Calculated properties

The reaction H(g) + CH3* → CH2* + H2(g) (abstraction by a radical) at a surface Si atom on otherwise H-saturated 3C-SiC(001)-2×1 slab (a neighbouring Si bears H, 1.52 nm² cell) was studied in transition-state theory on HSE06-D3(BJ)//r2SCAN+rVV10 (remark: r2SCAN+rVV10 missed its lab check on barriers; a lower path may exist; the surface has already gained unpaired spins), where its log10 of the rate coefficient in s⁻¹ for crossing the barrier out of the adsorbed state at 1100 °C equals 11.6 and its log10 of the rate coefficient in s⁻¹ for crossing the barrier out of the adsorbed state at 1350 °C equals 12.0.
H2O(ads) → OH(ads) + H(ads) on Rh(111) at a CH2CHCH2 precoverage of 3.0 nm⁻² (1.01 nm² cell) was studied in RPBE//rev-vdW-DF2 (remark: not checked against measurements), where its ΔE_rxn (species adsorbed separately) equals 0.41 eV.
Erbium on the silicon site (Er_Si) in hafnium silicate in I41/amd was studied in HSE06 (remark: the carriers may be the host's own; a charge may not be stable; the host's gap may be too narrow; not checked against measurements; 4f levels left out), where its (3+/2+) level relative to the valence band maximum equals 0.39 eV and its (3+/2+) level's depth below the conduction band minimum equals 6.86 eV.
Tantalum on the hafnium site (Ta_Hf) in HZO in Pc (polar orthorhombic phase, Hf and Zr in alternate (001) planes, charge -1, spin 1, about C1 symmetry, nucleus: Zr with 7 O at 2.05 to 2.33 Å, 3.36 Å from the atom with the most spin) was studied in HSE06, where its spin density integrated over the atom's Voronoi cell equals 0.039 electrons, its N_s↑ − N_s↓ in the atom's PAW sphere equals 0.002 electrons and its atomic d spin population ρ_d (PAW sphere) equals 0.029 electrons.
Within r2SCAN on HSE06 geometries, a lanthanum–copper defect pair (La_Al–Cu_i) in sapphire (alumina) (charge 0, spin 1/2, about C1 symmetry, nucleus: Cu with 3 O at 1.95 to 2.00 Å and 1 Al at 2.17 Å, part of the defect and with the most spin) (remark: this charge is never the stable one) is found to have a spin density integrated over the atom's Voronoi cell of 0.274 electrons.
Within r2SCAN ΔSCF, Al on Si's site next to interstitial Ni in diamond cubic Si in Fd-3m (charge -1, atom: Si with 3 Si at 2.34 to 2.38 Å, 1 Ni at 2.37 Å and 1 Al at 2.48 Å, 2.4 Å from the defect) (remark: such values missed their lab check; one k-point can split like atoms by about 0.3 eV; the frozen core may make Si's shifts 10 to 20% too large) is found to have a ΔE_B(Si 2p) relative to the perfect crystal of -0.73 eV, an initial-state term of ΔE_B(Si 2p) (defective minus perfect crystal) of -0.69 eV and a final-state contribution to the Si 2p core-level shift relative to the perfect crystal of -0.04 eV.
The ligand transfer F* + SiCl3(CH3) → Cl* + SiFCl2(CH3), which hands Cl to a top Zn atom (originally bonded to 5 F) on ZnF2 (110) surface (1.65 nm² cell) was studied in rev-vdW-DF2//r2SCAN+rVV10 (remark: r2SCAN+rVV10 missed its lab check on barriers), where its barrier height measured from the adsorbed state equals 0.73 eV, its apparent activation barrier relative to the separated reactants equals -0.07 eV and its barrier for the reverse step, starting from the adsorbed products equals 0.91 eV.
An ordered alloy with Cl on 1 of 8 N sites in TiN in Fm-3m (neutral Ti8N7Cl cell of symmetry Fm-3m) was studied in RPBE, where its average lattice parameter a referred to the host unit cell equals 4.388 Å.
WF6 adsorbed on α-cristobalite SiO2(101) with 4.9 OCH3 per nm² (coverage 0.61 per nm², intact) was studied in r2SCAN+rVV10, where its energy cost of deforming the surface to its adsorbed geometry equals 0.10 eV, its deformation energy of the adsorbate equals 0.02 eV, its interaction energy (E_int) of the distorted fragments, adsorbate and surface equals -0.49 eV and its non-local van der Waals contribution to the adsorption energy equals -0.32 eV.
Within r2SCAN on r2SCAN+rVV10 geometries, one Ne atom in non-crystalline Ga2O3 (at one cell's lowest site, centred 2.24 Å from the nearest atom of the undisturbed glass, closest contact Ne to O 2.43 Å) (remark: not checked against measurements; a learned potential made the glass) is found to have an insertion energy (from the gas phase, negative when bound) of 0.44 eV.
Within HSE06 on r2SCAN+rVV10 geometries, polar orthorhombic (Pca21) Hf0.25Zr0.75O2 with Al on 6.25% of the cation sites and compensating vacancies on 1.56% of the O sites (stress-free, one quasi-random Zr23Hf7Al2O63 cell, uniform polarization reversal through the tetragonal structure) (remark: not checked against measurements) is found to have a polarization reversal barrier of 35.0 meV per formula unit.
a Si vacancy near the interface of pseudomorphic Si on Si0.75Ge0.25(001) (2.1 Å into the Si0.75Ge0.25 from interface 1, at a site bonded to 4 Si) was studied in HISS (remark: one site in one model; one charge is only metastable; a nearby site is lower; a lower state of another sort isn't counted; the same calculation in HSE06 missed its lab check), where its thermodynamic charge-state transition energy (+2/+1) from the valence band top of Si0.75Ge0.25 equals -0.04 eV.